DFT results

α-cristobalite SiO2(101) in reconstructed form, with surface NH2, after F substitution of 3.7 NH2 per nm², A = 1.63 nm² per surface cell
functional: r2SCAN+rVV10
remark: the surface is metastable, as it has a lower form
mean Bader charge (added F bonded to 1 Si): -0.86 e
mean F-Si bond length (added F bonded to 1 Si): 1.574 Å

N-adsorbed Rh(100) (θ = 13.9 N/nm², initially adsorbate-free surface), A = 1.15 nm² per surface cell
functional: r2SCAN+rVV10
remark: a rebuilt layer, which a real surface needn't reach; its electronic state is in doubt; r2SCAN+rVV10's magnetism here may be an artefact
mean Bader charge (added N bonded to 5 Rh, with at least one of those over 0.6 Å above it): -0.91 e
mean N-Rh bond length (added N bonded to 5 Rh, with at least one of those over 0.6 Å above it): 1.997 Å

hydroxylated α-Al2O3(1-102), with 4.1 terminal OH and 4.1 bridging OH per nm², after adsorbing 1.6 HF per nm², A = 1.22 nm² per surface cell
functional: r2SCAN+rVV10
remark: the starting surface has a lower form
mean Bader charge (added F bonded to 1 Al): -0.88 e
mean F-Al bond length (added F bonded to 1 Al): 1.753 Å

Cl-adsorbed Ta(110) (θ = 4.3 Cl/nm², initially adsorbate-free surface), A = 0.92 nm² per surface cell
functional: r2SCAN+rVV10
mean Bader charge (added Cl bonded to 3 Ta): -0.73 e
mean Cl-Ta bond length (added Cl bonded to 3 Ta): 2.573 Å

otherwise bare NiSi(010) slab (Pnma, with b the smallest lattice parameter) carrying 28.3 O adatoms per nm², A = 1.13 nm² per surface cell
functional: r2SCAN+rVV10
remark: a rebuilt layer, which a real surface needn't reach; r2SCAN+rVV10's magnetism here may be an artefact; the starting surface has a lower form
mean Bader charge (added O bonded to 2 Si): -1.67 e
mean O-Si bond length (added O bonded to 2 Si): 1.632 Å

hydroxylated rutile SnO2(110), with 4.7 terminal OH and 4.7 bridging OH per nm², after replacing 7.0 OH per nm² by Br, 1.29 nm² cell
functional: r2SCAN+rVV10
remark: sensitive to the slab's thickness
mean Bader charge (added Br bonded to 1 Sn): -0.51 e
mean Br-Sn bond length (added Br bonded to 1 Sn): 2.534 Å

initially clean rutile TiO2(110) with 7.8 adsorbed HBr molecules per nm², A = 1.15 nm² per surface cell
functional: r2SCAN+rVV10
remark: a rebuilt layer, which a real surface needn't reach; sensitive to the slab's thickness
mean Bader charge (added Br bonded to 1 Ti): -0.50 e

Cl-adsorbed Ru(10-10) (θ = 17.4 Cl/nm², initially adsorbate-free surface), A = 0.92 nm² per surface cell
functional: r2SCAN+rVV10
remark: a rebuilt layer, which a real surface needn't reach; its electronic state is in doubt; r2SCAN+rVV10's magnetism here may be an artefact
mean Bader charge (added Cl bonded to 1 Ru): -0.40 e
mean Cl-Ru bond length (added Cl bonded to 1 Ru): 2.265 Å

initially bare Si(111), with adatoms and rest atoms (2×2), after adsorbing 0.7 HF per nm², 1.53 nm² cell
functional: r2SCAN+rVV10
remark: a rebuilt layer, which a real surface needn't reach
mean Bader charge (added F bonded to 1 Si): -0.88 e
mean F-Si bond length (added F bonded to 1 Si): 1.616 Å

diamond(111), with one H on each top C atom, after adsorbing 13.7 H per nm², A = 0.88 nm² per surface cell
functional: r2SCAN+rVV10
remark: a rebuilt layer, which a real surface needn't reach
mean Bader charge (added H bonded to 1 C): -0.02 e
mean H-C bond length (added H bonded to 1 C): 1.094 Å

initially bare ZrN(100), after replacing 1.2 N per nm² by 2 O each, 0.84 nm² cell
functional: r2SCAN+rVV10
mean Bader charge (added O bonded to 5 Zr): -1.44 e
mean O-Zr bond length (added O bonded to 5 Zr): 2.324 Å

wurtzite ZnO(10-10) with 11.9 H/nm² adsorbed on the bare surface, A = 1.34 nm² per surface cell
functional: r2SCAN+rVV10
remark: a rebuilt layer, which a real surface needn't reach
mean Bader charge (added H bonded to 2 Zn): -0.44 e
mean H-Zn bond length (added H bonded to 2 Zn): 1.708 Å

F-covered (5.1 per nm²) rearranged C54-TiSi2(001), starting from the bare surface, A = 1.57 nm² per surface cell
functional: r2SCAN+rVV10
remark: a rebuilt layer, which a real surface needn't reach
mean Bader charge (added F bonded to 1 Ti): -0.65 e
mean F-Ti bond length (added F bonded to 1 Ti): 1.778 Å

VN(100), initially unterminated, after 3.0 N/nm² were exchanged for 3 Cl each, A = 0.67 nm² per surface cell
functional: r2SCAN+rVV10
remark: a rebuilt layer, which a real surface needn't reach; its electronic state is in doubt
mean Bader charge (added Cl bonded to 2 V): -0.62 e
mean Cl-V bond length (added Cl bonded to 2 V): 2.396 Å

initially bare GaAs(110), after adsorbing 8.9 HBr per nm², 1.35 nm² cell
functional: r2SCAN+rVV10
remark: a rebuilt layer, which a real surface needn't reach
mean Bader charge (added H bonded to 1 As): -0.16 e
mean H-As bond length (added H bonded to 1 As): 1.498 Å

HCl/hexagonal La2O3(0001) at 3.3 HCl nm⁻², from the clean surface, A = 1.20 nm² per surface cell
functional: r2SCAN+rVV10
remark: a rebuilt layer, which a real surface needn't reach
mean Bader charge (added H bonded to 1 O): 0.57 e
mean H-O bond length (added H bonded to 1 O): 0.963 Å

O/NiAl(110) with 8.7 O atoms nm⁻² adsorbed on the originally clean surface, A = 0.92 nm² per surface cell
functional: r2SCAN+rVV10
remark: a rebuilt layer, which a real surface needn't reach
mean Bader charge (added O bonded to 3 Al, with at least one of those over 0.6 Å above it): -1.77 e
mean O-Al bond length (added O bonded to 3 Al, with at least one of those over 0.6 Å above it): 1.822 Å

N/InP(110) with 1.4 N atoms nm⁻² adsorbed on the originally clean surface, A = 1.47 nm² per surface cell
functional: r2SCAN+rVV10
remark: a rebuilt layer, which a real surface needn't reach; this coverage is unstable against its neighbours, or a lower structure was missed
mean Bader charge (added N bonded to 2 In and 1 P, with at least one of those over 0.6 Å above it): -1.81 e
mean N-In bond length (added N bonded to 2 In and 1 P, with at least one of those over 0.6 Å above it): 2.198 Å
mean N-P bond length (added N bonded to 2 In and 1 P, with at least one of those over 0.6 Å above it): 1.617 Å

GaN(10-10) with one NH2 on each top Ga and one H on each top N, after adsorption of 4.1 HF per nm², A = 0.99 nm² per surface cell
functional: r2SCAN+rVV10
mean Bader charge (added H bonded to 1 N): 0.38 e
mean H-N bond length (added H bonded to 1 N): 1.017 Å

surface-fluorinated rutile-type GeO2(110) with initial F densities of 5.6 nm⁻² (terminal) and 5.6 nm⁻² (bridging), after HF adsorption to 7.5 nm⁻², A = 1.07 nm² per surface cell
functional: r2SCAN+rVV10
remark: a rebuilt layer, which a real surface needn't reach; sensitive to the slab's thickness
mean Bader charge (added F bonded to 1 Ge): -0.70 e
mean F-Ge bond length (added F bonded to 1 Ge): 1.714 Å